At the LDA level, a sheet of 3R-WS2 in R3m (5 layers) (remark: doubtful) shows an electron affinity of 4.00 eV.